Simulation summary

monoclinic Pb₅SnTe₆ [C2/m, no. 12]; WC; volume 33.5 Å^3/atom
Y4SiGeTe2 [Cmmm]; GGA-PBEsol; volume 26.1 Å^3/atom
tetragonal Sn₂CrTe₂F₂ [P4̄m2, no. 115], +1.5% equibiaxial strain in (001); PBEsol+DMFT (remark: not the ground state); maximum PM-phase persistent d-shell moment 4.390 μB; largest instantaneous d-shell moment m_inst 4.474 μB
tetragonal ordered Cd₀.₈Zn₀.₂Se [I4̄, no. 82], -3.6% biaxial strain in (001), no Poisson relaxation; GGA-PBEsol; conduction-band effective mass 0.07 m₀
Zr3O [P6322], -0.5% biaxial strain in the (0001) plane; GGA-PBEsol; theoretical band gap 0.00 eV
rhombohedral VFe₄AlSi₂ [R3̄m, no. 166], R3̄m chemical order, 100% hetero-pairs; r²SCAN; volume 10.7 Å^3/atom
trigonal CsNa₂Cl₃ [P3̄m1, no. 164]; AK13; harmonic mean of the directional hole effective masses 2.350 m₀
orthorhombic Cs₄Au₂BiP [Amm2, no. 38]; GGA-PBEsol; lowest q = 0 optical phonon frequency ν_opt (minus sign if imaginary) 23.57 cm-1